Q: What does ωB97M-V/SMD//B3LYP-D4 give for neutral Si–N hydrolysis of Si(OH)3-NH2 (Si3N4 cluster model) in water (6 additional explicit water molecules, pure water, associative mechanism) (remark: this method missed its lab check)?
A: The Gibbs energy of the reactant complex relative to the separated reactants (25 °C) is 9.7 kJ/mol, the Gibbs energy of the first transition state relative to the separated reactants (Si-O forms, 25 °C) is 36.4 kJ/mol, the Gibbs energy of the first intermediate relative to the separated reactants (adduct, 25 °C) is 32.9 kJ/mol, the Gibbs energy of the second intermediate relative to the separated reactants (adduct, 25 °C) is 49.6 kJ/mol, the Gibbs energy of the third intermediate relative to the separated reactants (adduct, 25 °C) is -12.0 kJ/mol and the Gibbs energy of the fourth transition state relative to the separated reactants (Si-N breaks, 25 °C) is 1.4 kJ/mol.

Q: What does HSE06 (partly with r2SCAN force constants) + T-matrix and Boltzmann transport give for interstitial Mg in diamond cubic Si in Fd-3m (charge +2, no free-carrier scattering, 1e20 defects/cm³) (remark: the same calculation in r2SCAN missed its lab check on dopants that give free carriers)?
A: The lattice thermal conductivity at 300 K (with only the defect's force-constant change, as if it had no mass) is 131 W/(m K).

Task: estimate the r2SCAN with spin–orbit coupling + Boltzmann transport with a constant mean free path result for cubic palladium bismuth sulfide (Pd3Bi2S2) in I2_13 (cell and coordinates from the r²SCAN meta-GGA) (remark: not checked against measurements).
Answer: transverse orbital magnetoresistance Δρ/ρ (averaged over three axes, with field times mean free path at 100 T nm) 2.1 %, transverse orbital magnetoresistance Δρ/ρ (averaged over three axes, with field times mean free path at 1000 T nm) 50 %, longitudinal orbital magnetoresistance Δρ/ρ (averaged over three axes, with field times mean free path at 100 T nm) 1.4 % and longitudinal orbital magnetoresistance Δρ/ρ (averaged over three axes, with field times mean free path at 1000 T nm) 23 %

Task: estimate the HSE06 result for tetragonal (P42/nmc) ZrO2 with Si on 3.12% of the cation sites (stress-free, one quasi-random Zr31SiO64 cell) (remark: not checked against measurements).
Answer: shortest edge of the pseudocubic cell 5.067 Å, middle edge of the pseudocubic cell 5.067 Å and longest edge of the pseudocubic cell 5.194 Å

Q: What does r2SCAN give for a freestanding 1.82 nm (100) film of cubic Ta in Im-3m (11 atomic layers thick, [001] transport at 300 K, states projected onto atom-centered spheres)?
A: The share of the ballistic conductance (layer 1 from the top) is 7.8 %, the share of the ballistic conductance (layer 2 from the top) is 6.4 %, the share of the ballistic conductance (layer 3 from the top) is 8.2 %, the share of the ballistic conductance (layer 4 from the top) is 10.7 %, the share of the ballistic conductance (layer 5 from the top) is 11.4 % and the share of the ballistic conductance (layer 6 from the top) is 11.2 %.

Q: What does rev-vdW-DF2 give for C2H4 adsorbed on Si-terminated CoSi2(111)?
A: The zero-point energy change on adsorption is 0.05 eV, the net Bader charge on the adsorbate is -0.64 e, the work function change on adsorption (one adsorbate per 1.12 nm²) is -0.58 eV and the highest harmonic wavenumber of the adsorbate is 3032 cm-1.

Q: What does r2SCAN-D4//PBE0-D3(BJ) give for the gas-phase reaction RhF3 → RhF2 + F (remark: not checked against measurements)?
A: The bond dissociation enthalpy at 298 K is 299.4 kJ/mol.

Task: estimate the transition-state theory on optB88-vdW//r2SCAN+rVV10 result for the reaction O-H* + Hf(NO3)4 → O-Hf(NO3)3* + HNO3 on model SiOCH: methylated a-SiO2, 2.8 Si-CH3 nm⁻², 1.4 OH nm⁻² (1.45 nm² supercell, gas pressure 10 Pa) (remark: r2SCAN+rVV10 missed its lab check on sticking probabilities; one patch of a glass that a learned potential made; other bonds change too; the product isn't quite the equation's; the saddle covers only an earlier part of the step; the slab may have a lower form).
Answer: log10 of the net rate per site in s⁻¹, ignoring competing reactions (150 °C) 4.1, log10 of the net rate per site in s⁻¹, ignoring competing reactions (250 °C) 3.6, log10 of the net rate per site in s⁻¹, ignoring competing reactions (350 °C) 2.7 and log10 of the net rate per site in s⁻¹, ignoring competing reactions (450 °C) 1.9

Q: What does HSE06 give for the oxygen vacancy after addition of 2 F in the near-interface region of Al2O3 (amorphous) on In2O3(001) (bixbyite) (in the amorphous Al2O3, 0.1 Å away from interface 1) (remark: one site in one model; a nearby site is lower; a lower state of another sort isn't counted; a lower structure may be missing; not checked against measurements)?
A: The binding energy (positive if bound) relative to 2 separate atoms of interstitial F 5.2 Å into the amorphous Al2O3 (Fermi level at the VBM of bixbyite In2O3) is -0.53 eV, the binding energy (positive if bound) relative to 2 separate atoms of interstitial F 5.2 Å into the amorphous Al2O3 (Fermi level at mid-gap of bixbyite In2O3) is 2.17 eV and the binding energy (positive if bound) relative to 2 separate atoms of interstitial F 5.2 Å into the amorphous Al2O3 (Fermi level at the CBM of bixbyite In2O3) is 2.17 eV.

Task: estimate the RPBE//rev-vdW-DF2 result for the reaction Al(C2H5)(acac)* → Al(acac)* + C2H5* on Al/Co-terminated CoAl(110) (acac: acetylacetonate) (remark: the program warned about an electronic state).
Answer: activation barrier from the adsorbed reactant 0.04 eV

Q: What does r2SCAN give for an O atom (bonded to 2 In, 1 Ga and 1 Zn; 2.58 Å from the defect) at an O vacancy (charge 0; the missing O was bonded to 3 In and 1 Ga; nearest metals Ga at 1.7 Å, In at 2.2 Å, In at 2.5 Å, In at 2.6 Å and Zn at 3.1 Å) in a-InGaZnO (In:Ga:Zn = 1:3:2) (remark: not checked against measurements; a learned potential made the glass; with the core hole its sign may differ)?
A: The initial-state O 1s binding-energy shift (relative to its element's mean in the defect-free film) is 0.47 eV and the initial-state O 1s binding-energy shift (relative to the same atom without the defect) is 0.25 eV.

Q: What does DD-PBE0 on r2SCAN geometries give for one Ca interstitial in carbon-doped oxide (SiCOH) with a methyl-to-Si ratio of 1/3 (+2 charge state, average over supercells) (remark: not checked against measurements; the glass is a bond-switching model)?
A: The barrier to migrate 10 Å from its lowest site is 1.33 eV.

Task: estimate the r2SCAN with spin–orbit coupling result for hexagonal strontium platinum antimonide (SrPtSb) in P-6m2 (cell and coordinates from the r²SCAN meta-GGA) (remark: without dispersion, so weakly bound layers or chains may lie too far apart).
Answer: ballistic conductance per area (across the (0001) plane) 0.255 ×10¹⁵ S/m², ballistic conductance per area (across the (10-10) plane) 0.504 ×10¹⁵ S/m², ballistic conductance per area (across the (11-20) plane) 0.524 ×10¹⁵ S/m² and ballistic conductance per area (across the (10-11) plane) 0.451 ×10¹⁵ S/m²

Q: What does rev-vdW-DF2//r2SCAN+rVV10 give for the reaction Ni* + 2 Cl* + 2 NMe3(g) → Ni vacancy + NiCl2(NMe3)2(g) at a top Ni atom (originally bonded to 5 Cl) on NiCl2(10-14) surface (lateral cell area of 1.44 nm²) (remark: not checked against measurements)?
A: The overall reaction energy per atom removed is 0.60 eV.

Task: estimate the ωB97M-V//PBE0-D3(BJ) result for the gas-phase reaction AlF3 + H2O → AlF2(OH) + HF (remark: not checked against measurements).
Answer: reaction enthalpy at 298 K 37.8 kJ/mol, Gibbs energy of reaction at 298 K and 1 bar 36 kJ/mol, Gibbs energy of reaction at 500 K and 1 bar 34 kJ/mol and Gibbs energy of reaction at 700 K and 1 bar 32 kJ/mol

Task: estimate the HSE06 + Boltzmann transport with a constant mean free path result for TlCu4S3 in P4/mmm (r2SCAN structure) (remark: the same calculation in r2SCAN missed its lab check; so anisotropic that a polycrystal's value can lie far from the mean).
Answer: apparent carrier density from the size of the mean Hall coefficient at 295 K 0.993 ×10²² cm⁻³ and Hall mobility at 295 K per nm of mean free path 2.15 cm²/(V s)

Q: What does PBEsol give for wurtzite GaN co-doped with Zn (16.7% of cation sites) and Ti (16.7% of cation sites) (0 GPa, Ga32Zn8Ti8N48 quasirandom supercell, single configuration) (remark: not checked against measurements)?
A: The lattice constant a is 3.211 Å and the lattice constant c is 5.187 Å.

Task: estimate the r2SCAN result for an O atom (bonded to 1 Ga and 2 Zn; 3.35 Å from the defect) at interstitial H (charge +1; as a hydroxyl; nearest metals Ga at 2.5 Å, Zn at 2.6 Å, In at 2.8 Å, In at 2.8 Å and In at 3.0 Å) in a-InGaZnO (In:Ga:Zn = 2:2:1) (remark: such values missed their lab check; a learned potential made the glass).
Answer: quadrupole coupling C_Q of ¹⁷O 3.40 MHz and field-gradient asymmetry η 0.71

Q: What does HISS give for an O vacancy near the interface of amorphous HfO2 on amorphous InGa3Zn2O8 (5.5 Å into the amorphous HfO2 from interface 2, at a site bonded to 4 Hf, Fermi level at the VBM of amorphous InGa3Zn2O8, against O2 molecules) (remark: one site in one model; a nearby site is lower; a lower state of another sort isn't counted; a lower structure may be missing; not checked against measurements)?
A: The formation energy (charge +2) is -1.42 eV.

Task: estimate the optB88-vdW//rev-vdW-DF2 result for the reaction Mo((CH3)3CN)2(N(CH3)2)2* → Mo((CH3)3CN)2(N(CH3)2)* + N(CH3)2* on Si-terminated tetragonal MoSi2(112) precovered with 15.7 Si per nm² (1.65 nm² cell) (remark: the same calculation in rev-vdW-DF2 missed its lab check on clean surfaces' barriers; the surface itself rearranges; the layer rearranges into a lower form than its reference; the search may have missed a lower arrangement of the layer; the layer is metastable; the clean surface was searched harder than the layer; it binds differently on the clean surface).
Answer: energy of the transition state less that on the clean surface, both relative to the gas -0.20 eV

Task: estimate the r2SCAN+rVV10 result for polar orthorhombic Hf0.5Zr0.5O2 (space group 29) with cation-site Ga at 6.25% and compensating O vacancies on 1.56% of the O sublattice (uniform cation-plane-crossing switching path through Pbcm (oxygen crosses), (001) film, ε_biax = +1%, one quasirandom Hf15Zr15Ga2O63 cell).
Answer: mean travel of the anions relative to the cations 0.760 Å and effective charge of an anion over its travel -2.04 e

Task: estimate the HSE06 result for near-interfacial V_O in an amorphous HfO2/In2O3 bilayer, both layers amorphous (z = 0.3 Å into a-In2O3 (z = 0 at interface 2), bonding neighbors: 2 Hf, 2 In) (remark: one site in one model; one charge is only metastable; the defect moves or rebonds away from this site; not converged with the cell's size; a lower structure may be missing; this method missed its lab check).
Answer: transition level above valence band of amorphous In2O3 (+2/0) 3.45 eV, transition level below conduction band of amorphous In2O3 (+2/0) -1.41 eV, transition level above valence band of amorphous HfO2 (+2/0) 3.45 eV and transition level below conduction band of amorphous HfO2 (+2/0) 2.10 eV

Q: What does r2SCAN give for substitutional Cr on the Ga site (CrGa) in rhombohedral zinc indium gallium oxide (ZnInGaO4) in R3m (ordered cell, defect charge +1, 2S = 2)?
A: The distance from Cr to O (the 3 nearest O) is 1.81 Å, the stretching force constant between Cr and O (the 3 nearest O) is 14.9 eV/Å², the distance from Cr to O (the 4th nearest O) is 1.94 Å, the stretching force constant between Cr and O (the 4th nearest O) is 4.0 eV/Å², the distance from Cr to O (the 5th nearest O) is 1.97 Å and the stretching force constant between Cr and O (the 5th nearest O) is 3.6 eV/Å².

Q: What does rev-vdW-DF2 on r2SCAN+rVV10 geometries give for the reaction Si-C + HF → Si-F + H-C of one molecule with one Si-C bond in organosilicate glass (SiCOH) with CH2 as a quarter of its bridges (modelled as Si32C16O48H32) (mean over 3 typical bonds) (remark: barely checked against measurements; the glass is a bond-switching model; probably about 0.2 eV too low, to judge by coupled cluster on molecules)?
A: The transition-state energy (relative to the free gas and the empty glass) is 1.53 eV and the activation barrier (from the molecule's lowest state beside the bond) is 2.00 eV.

Task: estimate the HSE06 on r2SCAN geometries result for an O atom (bonded to 1 In, 1 Ga and 1 Zn at 1.83 to 2.05 Å) in amorphous In-Ga-Zn oxide (In:Ga:Zn = 2:1:3) (defect-free, quenched sample 2) (remark: such values missed their lab check; a learned potential made the glass; the sign means little, as η is near 1).
Answer: quadrupole coupling C_Q of ¹⁷O 4.59 MHz

Task: estimate the harmonic transition-state theory on RPBE//rev-vdW-DF2 result for the reaction Ni(acac)* → Ni(CH3C(O)CHC(CH2)O)* + H* on Ni/Si-terminated NiSi(010) (axes b < a < c) (acac: acetylacetonate).
Answer: log10 of the forward rate constant in s⁻¹ (200 °C) 7.2, log10 of the forward rate constant in s⁻¹ (300 °C) 8.4, log10 of the forward rate constant in s⁻¹ (400 °C) 9.2 and log10 of the backward rate constant in s⁻¹ (300 °C, per site at unit coverages) 3.4

Task: estimate the PBEsol result for wurtzite AlN co-doped with Ca (8.33% of cation sites) and Ti (8.33% of cation sites) ((0001) film, +2% biaxial strain, one Al40Ca4Ti4N48 SQS, single-domain) (remark: the same calculation in r2SCAN+rVV10 missed its lab check).
Answer: piezoelectric constant d33,f of a clamped film (along its normal) 10.57 pm/V

Q: What does HSE06 on r2SCAN geometries give for an O atom (bonded to 1 In, 1 Ga and 2 Zn; 3.93 Å from the defect) at interstitial H (charge -1; as a hydroxyl; nearest metals Zn at 2.4 Å, In at 2.5 Å, Zn at 2.7 Å, Zn at 2.7 Å and In at 2.9 Å) in a-InGaZnO (In:Ga:Zn = 2:1:2) (remark: such values missed their lab check; a learned potential made the glass; metals trap two of the electrons, and in HSE06 such forms are almost never as stable as charge +1; includes a lasting rearrangement of the glass)?
A: The quadrupole coupling C_Q of ¹⁷O is 1.29 MHz.

Task: estimate the transition-state theory on r2SCAN+rVV10 (no better than guessing on published processes) result for the initial uptake of dichlorobis(cyclopentadienyl)hafnium after the inhibitor acetylacetone (enol) (100 Pa; a layer with a one-molecule gap in each cell wherever it stays) on bare W(110) surface versus an amorphous Si3N4 surface with 4.3 NH2 per nm² and 4.3 NH per nm² (under 10 Pa of precursor) (remark: this method missed its lab check on sticking probabilities; first steps on ideal surfaces, not a film's selectivity; one patch of a glass that a learned potential made; the reference surface relaxed to a lower form; the slab has a lower form; this approach missed its lab check on selectivity; uptake on W(110) may be too high).
Answer: log10 of the uptake rate on W(110) over that on Si3N4 (150 °C) 8.2 and log10 of the uptake rate on W(110) over that on Si3N4 (250 °C) 7.2

Task: estimate the ωB97M-V//ωB97X-D3(BJ) result for gaseous In(C5Me5) (name: (pentamethylcyclopentadienyl)indium).
Answer: C 2p share of the orbital emptied by vertical ionization 82 %, H 1s share of the orbital emptied by vertical ionization 10 %, In 5p share of the orbital emptied by vertical ionization 6 % and root-mean-square radius of the orbital emptied by vertical ionization 2.0 Å

Task: estimate the DD-RSH-CAM result for interstitial Ti in ferroelectric LiNbO3 in R3c (remark: a lower state may be missing; the guest may have taken a host atom's site; this method missed its lab check on levels).
Answer: zero phonon line (hole capture at charge +3) 4.12 eV, relaxation energy (hole capture at charge +3) 1.43 eV, mean phonon energy (hole capture at charge +3) 77 meV, lower bound on the Huang Rhys factor (hole capture at charge +3) 18.7, classical barrier to nonradiative capture (hole capture at charge +3) 1.26 eV and emission peak if radiative (hole capture at charge +3) 2.69 eV

Task: estimate the rev-vdW-DF2//r2SCAN+rVV10 result for the reaction IrCl2(PMe3)* + PMe3(g) → IrCl2(PMe3)2* at the added Ir atom (originally bonded to 3 Ir) on Ir(111) with an adatom (1.59 nm² cell) (remark: not checked against measurements; a state may be metastable).
Answer: reaction energy of the ligand's uptake -2.03 eV